Calculated properties

crystal; symmetry; case; theory; remark; result
otherwise H-covered Si(001)-2×1, with its top layer of Ge; -; "reaction B(C2H5)2* → BH(C2H5)* + C2H4(g) (β-hydride elimination; the group's β H atom goes to the B atom that bore the alkyl) at the two atoms of one dimer (Ge-B(C2H5)2 and Ge-H), 2.36 nm² cell"; HSE06-D3(BJ)//r2SCAN+rVV10; not checked against measurements; energy of the separated products relative to the initial state 1.79 eV
the second intermediate in the aqueous cleavage of the Al-N bond of Al(OH)2(H2O)-NHAl(OH)2(H2O) (a cluster model of AlN) by oxalic acid; -; "3 further explicit waters, etchant at 1 mol/L, a path on which the metal first binds the new group; at this point: with the bond whole and a new group other than water on the metal"; B3LYP-D4/C-PCM; -; Al-N bond distance (bond to the leaving group) 1.973 Å
reaction Rh(MeCp)(chd)* → Rh(cyclo[C(CH2)CHCHCHCH])(chd)* + H* on Rh(111) precovered with 7.6 O per nm²; -; 1.57 nm² cell, chd: 1,3-cyclohexadiene; rev-vdW-DF2; "this method missed its lab check on clean surfaces' barriers; includes a transfer of charge that depends on the cell, and is probably overstated; the layer has a lower arrangement that the search missed; the barrier may be too high, as the path starts above the reactants' lowest state; the layer rearranges into a higher form than its reference, and a lower one may exist; the search may have missed a lower arrangement of the layer"; activation energy (E_a) relative to the adsorbed reactant state 0.87 eV
gallium at the Σ7 (21-30)[0001] symmetric tilt grain boundary in hcp ruthenium; -; solute on the Ru site 1.1 Å away from the interface plane, boundary area of 0.61 nm² per solute atom; r2SCAN; this method missed its lab check; segregation energy ΔE_seg from a bulk Ru substitutional site (negative if bound) -0.47 eV
hydroxylated α-cristobalite SiO2(101) (single silanols, 4.9 OH/nm²); -; band of the O-H stretch of OH bonded to Si (one mode per cell) at the reacting site before the step O-SiMe3* + MoO2Cl2 → O-MoO2Cl* + SiMe3Cl (earlier: SiMe3(NMe2) binds at O-H and loses NMe2 as HNMe2), in-plane cell area of 1.6 nm²; r2SCAN+rVV10; such values missed their lab check in r2SCAN+rVV10; "harmonic vibrational frequency 3783 1/cm; fundamental frequency in the Morse oscillator model 3594 1/cm; harmonic wavenumber ν̃ of the deuterated analogue (D instead of H) 2755 1/cm"
amorphous HfO2/amorphous SiO2 heterostructure; -; "O atom (bonded to 3 Hf at 2.04 to 2.11 Å; 3.1 Å from the defect's centre; 2.1 Å into the amorphous HfO2 from the interface) at interstitial H (charge -1; 5.2 Å into the amorphous HfO2 from the interface) in a stack"; PBEsol ΔSCF on HSE06 geometries; "atoms' shifts narrowly missed their lab check; one small model of the interface; includes a wider rearrangement of the stack"; "change in the same atom's O 1s binding energy on introducing the defect -0.43 eV; initial-state component of the O 1s CLS vs. the same atom in the defect-free cell -0.43 eV; contribution of final-state screening to the oxygen 1s XPS shift compared with the same atom without the defect 0.00 eV"
gas-phase acac-for-silyl exchange Co(acac)2 + SiHCl3 → Co(SiCl3)(acac) + Hacac; -; Hacac: acetylacetone (enol), acac: acetylacetonate; transition-state theory with Eckart tunneling on ωB97M-V//ωB97X-D3(BJ); not checked against measurements; "log10 of the reaction efficiency k/k_coll at 100 °C in the high-pressure limit -24.2; log10 of the reaction efficiency k/k_coll at 200 °C in the high-pressure limit -20.3; log10 of the reaction efficiency k/k_coll at 300 °C in the high-pressure limit -17.7; log10 of the reaction efficiency k/k_coll at 400 °C in the high-pressure limit -15.8"
Sr,Nb-codoped polar orthorhombic ZrO2 (Pca2₁) with 6.25% Sr and 12.5% Nb on the cation sites; -; zero stress, one Zr26Nb4Sr2O64 special quasirandom structure (SQS); PBEsol; -; "mean strain-clamped static permittivity, electronic plus ionic 31.3; low-frequency dielectric constant along [100], the long axis, at constant strain 24.7; static dielectric constant along b at fixed strain 35.8; static k value along the polar c axis at fixed strain 33.3"
sphalerite-structure ZnS:Mg (4.17 at.% of cations); -; zero stress, one Zn46Mg2S48 special quasirandom structure (SQS); HSE06 on r2SCAN+rVV10 geometries; not checked against measurements; energy relative to the wurtzite phase -2.5 meV per formula unit
dissociative electron capture by gaseous Fe(CO)3(PF3) to form the Fe(CO)2(PF3)⁻ anion and neutral CO; -; -; ωB97M-V//ωB97X-D3(BJ); "not checked against measurements; the double hybrid and the other functionals disagree; a ground state's spin is unsure"; thermodynamic energy threshold E_thr at 0 K -0.25 eV
Si-terminated C49-TiSi2(021) (axes a < c < b) under thermal ALD of TiSi2 with Ti(C6H6)2, SiCl4 and H2 pulses in that sequence; -; doses: 10 Pa for 2 s then 100 Pa for 10 s then 100 Pa for 10 s, with 5 s purges; a mean-field microkinetic model on optB88-vdW//rev-vdW-DF2 (worse than guessing on published processes); "this model missed its lab check; growth from the precursor alone may be false; the model has no sink for the precursor's carbon, so any that stays limits growth; no growth of TiSi2, with solid C favoured; that may be false, as this functional puts deposition too far uphill; the lack of growth may be false, as a ligand can't leave in the model"; "net growth per cycle of silicon at a deposition temperature of 200 °C 0.00 atoms/nm²; net growth per cycle of titanium at a deposition temperature of 200 °C 0.00 atoms/nm²"
clean Co(0001); -; "surface Co atom (bonded to H and 9 Co, and to Si of the adsorbate; 0.1 Å above the adsorbate-free surface's top heavy atom; one of 6 alike) beside intact adsorbed trisilylamine, at a coverage of 1.19/nm²"; PBEsol ΔSCF on r2SCAN+rVV10 geometries; "its lab check passed, but had no case like this; its calibration, in a metal, may not carry over; at best metastable, as a reacted form is lower; about the mean of a spin-split line"; binding energy of the Co 2p3/2 photoemission line (zero at the Fermi level, calibrated using one measured line) 778.36 eV
GaAl7N8; Cm; Br on N's site, an ordered alloy, on the 4b site with 3 Al + 1 Ga neighbours at a mean 1.90 Å; DD-RSH-CAM; a charge may not be stable; "ε(0/-1) − E_v 5.90 eV; E_c − ε(0/-1) 0.08 eV"
amorphous Si-O-C network in which 9% of the atoms are C and none are H (model stoichiometry Si42C10O64); -; reaction Si-O + CH3OH → Si-OCH3 + H-O of one molecule with one Si-O bond, mean from a sample of 3 typical bonds; r2SCAN+rVV10; "this method missed its lab check on reaction energies; the glass is a bond-switching model"; product-state energy with the free molecule plus empty glass as the zero of energy (negative = more stable) 0.60 eV
reaction Al(acac)(CH3)* → Al(CH3)* + acac* on Al/Cu-terminated η2-CuAl(001) (axes b < c < a); -; acac: acetylacetonate; RPBE//rev-vdW-DF2; -; activation energy (E_a) relative to the adsorbed reactant state 1.30 eV
polar orthorhombic (Pca21) ZrO2 with La on 6.25% of the cation sites and Ta on 6.25% of the cation sites; -; (001) film at 0% biaxial strain, one quasi-random Zr28La2Ta2O64 cell, uniform polarization reversal through the tetragonal structure; LDA; not checked against measurements; "polarization switching barrier 27.1 meV per formula unit; energy of the switched state relative to the initial state, with the dopant sites unchanged -6.6 meV per formula unit; spontaneous polarisation along c, taken as half the switched charge 53.3 μC/cm2"
reactant complex of the gas-phase silylation Cu(acac)2 + SiHCl3 → Cu(SiCl3)(acac) + Hacac; -; "doublet; Hacac: acetylacetone (enol), acac: acetylacetonate"; ωB97M-V//ωB97X-D3(BJ); not checked against measurements; H(298 K) − ΣH(free reactants, 298 K) -28.2 kJ mol⁻¹
antipolar orthorhombic (Pbca) ZrO2 with Sn on 6.25% of the cation sites; -; clamped to the polar phase's (001) plane at +2% biaxial strain, in its own lowest orientation, one quasi-random Zr30Sn2O64 cell; r2SCAN; not checked against measurements; computed E_g (counting any defect levels) 4.07 eV
layered hexagonal (held flat) Al0.75Sc0.25N with Mg on 4.17% of the cation sites and Si on 4.17% of the cation sites; -; stress-free, one quasi-random Al32Sc12Si2Mg2N48 cell; r2SCAN+rVV10; -; "CN_eff(Al) 4.6; mean Al bond length 1.966 Å; CN_eff(Si) 4.4; mean Si bond length 1.848 Å; CN_eff(Sc) 4.9; mean Sc bond length 2.105 Å"
GaN; -; O-on-N substitution next to a Fe-on-Ga substitution (ON–FeGa), ground-state structure at each charge state q; DD-r2SCAN; not checked against measurements; "V_rel (q = 0) 2.7 Å3; dE_f/dε for biaxial strain in the (001) plane, tension positive, q = 0 -71 meV/%; strain derivative of the defect formation energy for uniaxial stress along [100] (tensile strain positive), charge state 0, minimum over defect orientations -26 meV/%; dE_f/dε for uniaxial stress ∥ [100] (ε > 0 in tension, q = 0, max. over orientations) -23 meV/%"
InGaZnO4 in the amorphous phase; -; "In atom (bonded to 5 O; 3.54 Å from the defect) at an O vacancy with one H 4.0 Å away (charge -1; as H on metal; the missing O was bonded to 1 In, 1 Ga and 1 Zn; the metals nearest to the vacant site are Ga at 1.4 Å, In at 1.7 Å, Zn at 2.2 Å, Zn at 3.3 Å and In at 3.5 Å)"; r2SCAN; "not checked against measurements; a learned potential made the glass; metals trap two of the electrons, and in HSE06 such forms are almost never as stable as charge +1; without the cell's charged background, about 0.2 eV higher per unit of positive charge; with the core hole its sign may differ"; "initial-state indium 1s core-electron binding energy minus its mean value in the film without defects 0.00 eV; ΔE_B(In 1s, initial state) with respect to the same site in the defect-free cell 0.17 eV"
Mg-substituted wurtzite ZnS (41.7% cation-site substitution); -; σ = 0, Zn28Mg20S48 SQS (one configuration), homogeneous P reversal, wurtzite → h-BN-like → inverted wurtzite; LDA; -; spontaneous polarisation along c, taken as half the switched charge 61.9 μC/cm2
a-InGaZnO (In:Ga:Zn = 1:1:2); -; "Zn atom (bonded to 4 O; 3.72 Å from the defect) at an O vacancy holding one H (charge -1; as H on metal; the missing O was bonded to 2 In and 2 Zn; nearest metals Zn at 1.9 Å, In at 2.1 Å, Zn at 2.7 Å, In at 3.0 Å and Ga at 3.2 Å)"; LAK on r2SCAN geometries; "such values missed their lab check; a learned potential made the glass; metals trap two of the electrons, and in HSE06 such forms are almost never as stable as charge +1"; electric quadrupole interaction constant C_Q(⁶⁷Zn) -20.5 MHz
tetragonal Os2Al3; I4/mmm; free-standing 1.5 nm diameter [100] nanowire, 40-atom Al24Os16 repeat unit; RPBE on rescaled r2SCAN geometries; this method missed its lab check on elements' work functions; workfunction ϕ 4.06 eV
zinc blende BP; -; Sr-on-B substitution (SrB); r2SCAN; -; "d_min(Sr–P), q = +1 2.44 Å; magnitude of the Sr displacement from its lattice site for defect charge +1 0.83 Å; d_min(Sr–P), q = 0 2.46 Å; magnitude of the Sr displacement from its lattice site for defect charge 0 0.83 Å; d_min(Sr–P), q = -1 2.52 Å; magnitude of the Sr displacement from its lattice site for defect charge -1 0.83 Å"
HfI4* + SiCl3* → HfI3* + SiCl3I* on Si-terminated HfSi(210), indexed in the b < c < a setting; -; -; RPBE//rev-vdW-DF2; "this method puts whole depositions too far uphill; an adsorbate has partly split"; Δ_rE for separately adsorbed species 0.85 eV
AlN(10-10), with one OH on each top Al and one H on each top N; -; etch step *Al + *OH + HF(g) + HF(g) → *Al-F + HF(g) + H2O(g) (HF turning OH into H2O, with a second HF as the proton's relay), 0.93 nm² cell; r2SCAN+rVV10; the surface is metastable, as it has a lower form; Al-F distance in the product between the atoms that were meant to bond 3.38 Å
HfZrO4; Pc; N-on-O substitution (NO), at an O site coordinated by 2 Hf and 2 Zr (mean distance 2.19 Å), magnetic moment 1 μB in charge state +6 and 0 μB in charge state +5; DD-r2SCAN; "it has rearranged away from the named sites; one charge is never the lowest (negative U); an unsure charge correction; a lower structure may be missing; such values missed their lab check"; "Franck–Condon shift d_FC in charge state +6, from the geometry of charge state +5 1.14 eV; Huang–Rhys S of the final charge state +6 after a vertical transition at the geometry of charge state +5 37; effective mode energy in charge state +6, one-dimensional +6/+5 configuration coordinate 25 meV; Franck–Condon shift d_FC in charge state +5, from the geometry of charge state +6 1.37 eV; Huang–Rhys S of the final charge state +5 after a vertical transition at the geometry of charge state +6 43; effective mode energy in charge state +5, one-dimensional +6/+5 configuration coordinate 27 meV"
clean InP(110); -; "O atom (bonded to P of the surface; accepting an H bond from O) of reacted H2O2 (split into O (on P) and H2O (on In)), at a coverage of 0.68/nm²"; HSE06 ΔSCF on r2SCAN+rVV10 geometries; "not checked against measurements; other products may be lower"; O 1s binding energy shift relative to the O atom bonded to H and O in gas-phase H2O2 -6.37 eV
GaAs; -; H interstitial next to an As-on-Ga antisite (H(i)–As(Ga)), 0 charge state, S = 1/2, near-C3v symmetry; r2SCAN on HSE06 geometries; this charge is never the stable one; "spin population summed over all As atoms 0.87 electrons; spin population summed over all Ga atoms 0.13 electrons; spin population summed over all H atoms 0.00 electrons"
parallel bilayer of CdI2-type ZnBr2 on HfSe2 in AbC AbC stacking; -; stacking written from the bottom layer up, anion sites capitalized, lattice mismatch fully accommodated by strain; rev-vdW-DF2; not checked against measurements; "E_VBM − E_vac (top side) -5.588 eV; CBM vs. vacuum (top surface) -5.083 eV"
aqueous conversion of [Ba(H2PO4)(H2O)8]⁺ (capped square antiprismatic, singlet, ligand bound by 1 phosphoryl O, protonated at phosphoryl O ×2) to [Ba(H2PO4)(H2O)6]⁺ (square antiprismatic, singlet, ligand bound by 1 phosphoryl O and 1 phosphoryl OH, protonated at coordinated phosphoryl O and phosphoryl O); -; "balanced by liquid water; ligand, in any protonation state: phosphate"; PBE0-D3(BJ)/SMD//B3LYP-D4 with no outer waters; not checked against measurements; standard-state Gibbs free energy change (25 °C) -16.1 kJ mol⁻¹